At the PBE+D3(BJ) level, MoSeTe in R3m shows a volume of 21.8 Å³ per atom.
According to PET-OMat-S (machine-learned potential), Cd2Hg2S3Se in Pmm2 (2 + 2 superlattice) has a volume of 27.5 Å³ per atom.